First-principles data

Formula & Symmetry & Method & Remark & Result \\
\hline
MnCrS4 & C2/m & r²SCAN+rVV10 & - & theoretical Eg (1L) 0.00 eV \\
SbSe2 & C2/m & HSE & - & theoretical Eg (1L) 1.69 eV \\
Ra(AsF6)2 & P1 & r²SCAN+rVV10 & - & theoretical Eg (1L) 6.58 eV; theoretical monolayer bandgap with SOC 6.58 eV \\
KH2At & P21/m & HSE & The exfoliation energy lies outside the usual range, so it may be wrong & theoretical Eg (1L) 4.57 eV \\
Sn2Se3S & R-3m & r²SCAN+rVV10 & - & theoretical Eg (1L) 1.10 eV; theoretical minimum direct band gap of the monolayer 1.15 eV; theoretical monolayer bandgap with SOC 1.05 eV \\
SnTaSe4 & C2/c & r²SCAN+rVV10 & - & theoretical Eg (1L) 0.00 eV \\
AuTeCl & P21/c & HSE & - & theoretical Eg (1L) 2.10 eV \\
Yb(NO3)3 & P21/c & HSE & - & theoretical Eg (1L) 4.11 eV \\
AgGaP2S6 & C2 & r²SCAN+rVV10 & - & theoretical Eg (1L) 1.72 eV; theoretical minimum direct band gap of the monolayer 1.90 eV \\
PdSb2S4 & P21/c & HSE & - & theoretical Eg (1L) 2.50 eV \\
EuHI & P4/nmm & HSE & - & theoretical Eg (1L) 2.70 eV \\
Ba8Pt3Au & R-3m & r²SCAN+rVV10 & - & theoretical Eg (1L) 0.00 eV \\